Calculated properties

gas-phase reaction Ta(NEt)(OEt)3 → Ta(NEt)(OEt)2 + OEt
functional: ωB97M(2)//PBE0-D3(BJ)
remark: not checked against measurements
DH_298 (bond dissociation enthalpy): 474.5 kJ/mol

non-crystalline In–Ga–Zn oxide with [In]:[Ga]:[Zn] = 1:3:6, O atom (neighbours Zn at 1.90 Å (which has 3 O), Ga at 1.92 Å (4 O), Zn at 2.02 Å (4 O); 2.32 Å from the defect) at an O vacancy (charge +1; the missing O was bonded to 1 Ga and 3 Zn; nearest metals Ga at 1.6 Å, Zn at 2.0 Å, Zn at 2.0 Å, Zn at 2.6 Å and Zn at 3.5 Å)
functional: LAK on r2SCAN geometries
remark: not checked against measurements; a learned potential made the glass; this form is never the stable one in HSE06
Fermi contact coupling A_iso of ¹⁷O: -51.1 MHz
smallest-magnitude ¹⁷O A-tensor principal component: -40.7 MHz
intermediate-magnitude ¹⁷O A-tensor principal component: -41.0 MHz
oxygen-17 principal hyperfine parameter A of largest magnitude: -71.4 MHz

Mo (Im-3m), interstitial F at the 1/2⟨111⟩ 71° mixed dislocation, Burgers vector 1/2⟨111⟩, line along ⟨111⟩, glide plane (110), one defect per 8.1 Å of line
functional: GGA-PBEsol
remark: the same calculation in r2SCAN missed its lab check in other metals
binding energy to the dislocation (positive = attractive): 2.95 eV

gas-phase reaction [Ga(NEtMe)3]2 → 2 Ga(NEtMe)3
functional: a collision-limit estimate on ωB97M-V//PBE0-D3(BJ)
remark: not checked against measurements
log10(k∞,max/s⁻¹) at 200 °C: 2.9
log10(k∞,max/s⁻¹) at 300 °C: 6.2
log10(k∞,max/s⁻¹) at 400 °C: 8.5

gaseous MoO2HCl, name: chlorohydridodioxomolybdenum
functional: PBE0-D3(BJ)//ωB97X-D3(BJ)
remark: not checked against measurements
vertical ionization potential: 11.85 eV
adiabatic IE with rearrangement upon ionization: 8.74 eV
E(neutral) − E(anion) with both at the neutral equilibrium geometry: 1.90 eV
adiabatic electron affinity: 2.46 eV
VDE of the anion: 2.90 eV

Al(N(CH3)2)2(Me-amd)(ad) → Al(N(CH3)2)(Me-amd)(ad) + N(CH3)2(ad) (CoAl(110) slab, Al/Co termination), Me-amd: N,N'-dimethylacetamidinate
functional: RPBE//rev-vdW-DF2
remark: the program warned about an electronic state; a lower path, on which other bonds change too, may exist; the reactant is unbound in this method, so this means little
E_a from the adsorbed reactant: 0.76 eV

TiN, diffusion of the Re_Ti-v_Ti complex, path: the lowest for long-range travel
functional: r²SCAN
remark: a rival form or path lies close; not checked against measurements
lowest principal component of the activation elastic dipole tensor, transition state minus the orientation average of the ground state (positive if the crystal expands): 2.1 eV
intermediate principal value of the saddle-point elastic dipole tensor relative to the orientation-averaged ground state (positive = expansive): 9.3 eV
highest principal value of the activation elastic dipole tensor (saddle point minus orientation-averaged ground state, positive for expansion): 29.9 eV

SiH2I adsorbed on Si-terminated Mo3Si(110)
functional: RPBE//rev-vdW-DF2
remark: the same calculation in rev-vdW-DF2 missed its lab check; some starts fell apart, so it may be short-lived
formation energy taking SiH4(g), HI(g) and H2(g) as reference states: -1.20 eV

Σ5 (310)[001] symmetric tilt coincidence-site-lattice boundary in CsCl-type RuAl with P occupying the Ru site, one solute atom per 0.84 nm²
functional: GGA-PBEsol
remark: not checked against measurements
E_seg at the most stable segregation site, relative to a substitutional site in bulk RuAl (negative if bound): -2.33 eV

HfSiO4 (No. 141), Sn at the Hf position, in its lowest form at each charge
functional: HSE
remark: the supercell may bias an open shell's anisotropy; not checked against measurements
formation energy shift per percent of tensile biaxial (001) strain, q = +1, at E_F = E_V: 51 meV/%
rate of change of the formation energy with uniaxial-stress tensile strain along [100], q = +1, Fermi energy at the valence band edge, lowest value over orientations: 23 meV/%
maximum strain derivative of the defect formation energy over orientations, uniaxial tension along [100], charge state +1, Fermi level at the VBM: 25 meV/%

reaction dmbd* → CH3C(CH2)C(CH2)CH2* + H* on Ru(10-15), dmbd: 2,3-dimethylbutadiene
functional: RPBE//rev-vdW-DF2
E_a from the adsorbed reactant: 0.72 eV
saddle-point energy with respect to the gaseous reactant: -0.94 eV

formation of the O⁺ fragment ion from gaseous SO2F2⁺ by neutral loss of SOF2
functional: ωB97M-V//ωB97X-D3(BJ)
remark: not checked against measurements
dissociation energy (T = 0 K): 5.01 eV

CaZn2Ge2 (I4/mmm), r2SCAN structure
functional: HSE
ballistic-limit conductance per cross-sectional area, current crossing the (001) plane: 0.264 ×10¹⁵ S/m²
ballistic-limit conductance per cross-sectional area, current crossing the (100) plane: 0.304 ×10¹⁵ S/m²
ballistic-limit conductance per cross-sectional area, current crossing the (110) plane: 0.308 ×10¹⁵ S/m²
ballistic-limit conductance per cross-sectional area, current crossing the (101) plane: 0.303 ×10¹⁵ S/m²
ballistic-limit conductance per cross-sectional area, current crossing the (111) plane: 0.307 ×10¹⁵ S/m²

S-substituted InAs (F-43m, 1.56% S occupancy on the As site, 2.8×10²⁰ cm⁻³), periodic array of neutral dopants, at the undoped r2SCAN+rVV10 lattice, no spin-orbit coupling
functional: LAK on r2SCAN geometries
remark: the same calculation in HSE06 missed its lab check
calculated change in E_g with doping (host-like valence edge to host-like conduction edge): -0.032 eV

Ti-site-substituted BaTiO3 in the perovskite structure (3 Zr per 8 f.u.), one quasi-random cell, stress-free, space group Cm, pseudocubic axes a ≤ b ≤ c, single domain at 0 K and fixed strain
functional: GGA-PBEsol
remark: the same calculation in r2SCAN+rVV10 missed its lab check; the cell is polar, so this may be a frozen ferroelectric's response
dielectric constant along a between fields of ±1 MV/cm: 59.2
ΔP_a at E = 1 MV/cm (stiffer polarity): 4.96 μC/cm²
energy stored per unit volume at 1 MV/cm along a, in the less easily polarised sense: 2.41 J/cm³
electric-field-induced polarisation at 1 MV/cm along the softer of the ±a directions: 5.34 μC/cm²
energy storage density at 1 MV/cm along the a axis, in the softer sense: 2.68 J/cm³

gas-phase dissociative electron attachment e⁻ + TaMeCl3 → TaMeCl2⁻ + Cl
functional: B2GP-PLYP-D3(BJ)//ωB97X-D3(BJ)
remark: not checked against measurements; a ground state's spin is unsure
0 K thermochemical threshold energy: 3.57 eV

gas-phase dissociation HfCl3(OMe) → HfCl2(OMe) + Cl
functional: ωB97M-V//ωB97X-D3(BJ)
remark: not checked against measurements
dissociation energy at 0 K: 5.30 eV

ZrO2 (polar orthorhombic Pca2₁) doped with Mg on 3.12% of the cation sublattice and charge-balanced by vacancies on 1.56% of O sites, (111) film at +1% biaxial strain, one quasi-random Zr31MgO63 cell, uniform polarization reversal with oxygen crossing the cation planes, through Pbcm
functional: DFT-LDA
remark: the same calculation in r2SCAN+rVV10 missed its lab check; real films switch at far lower fields
E_c (intrinsic, max. path slope, forward): 16.2 MV/cm
intrinsic coercive field for backward switching, from the steepest slope of the energy path: 14.9 MV/cm

free-standing 2H-MoS2 monolayer with an adsorbed B atom
functional: rev-vdW-DF2
remark: the same atoms are lower as another defect; not checked against measurements
q = 0 formation energy w.r.t. α-B: 3.46 eV

6-layer stack of InSe in AbbA BccB AbbA BccB AbbA BccB stacking, sites lettered from the bottom, anions in capitals
functional: DFT-LDA
remark: not checked against measurements
valence band maximum with respect to the top-surface vacuum level: -5.465 eV
CBM vs. vacuum (top surface): -4.932 eV

loss of one N atom from adsorbed CCHN to the Al/Ni-terminated NiAl(110) surface, leaving CHC* and N*
functional: r2SCAN+rVV10//rev-vdW-DF2
remark: the same calculation in rev-vdW-DF2 missed its lab check
E_a from the adsorbed reactant: 1.31 eV

FeB-type NiY, r2SCAN structure, axes b < c < a
functional: LAK + Boltzmann transport with a constant relaxation time
remark: the same calculation in r2SCAN missed its lab check on Hall coefficients for a constant mean free path; a component's sign depends on the scattering that is assumed; so anisotropic that a polycrystal's value can lie far from the mean
ordinary R_H at 295 K (H ∥ a, low-field limit, negative if electron-like): 2.25 ×10⁻¹⁰ m³/C
ordinary low-field Hall coefficient R_H for B ∥ b at 295 K (negative for electrons): -1.52 ×10⁻¹⁰ m³/C
low-field ordinary R_H (295 K, H ∥ c): 2.91 ×10⁻¹⁰ m³/C
direction-averaged initial slope dρ_H/dB of the ordinary Hall resistivity at 295 K (negative if electron-like): 1.22 ×10⁻¹⁰ m³/C

V_O defect in the interface region of a-HfO2 on a-In2O3, 0.6 Å into the amorphous In2O3 from interface 1, total charge +2, reaction: H in the O vacancy + H on a nearby anion → the vacancy + H2
functional: HSE
remark: one path at one site in one model; the reactants have a lower arrangement; not checked against measurements
barrier for the forward reaction: 0.78 eV
energy of reaction (final minus initial state): 0.57 eV

cubic zinc-blende AlN with 33.3% of the cations substituted by Yb, stress-free, one quasi-random Al32Yb16N48 cell
functional: r²SCAN
remark: not checked against measurements
relative energy with respect to the wurtzite phase: 99.7 meV per formula unit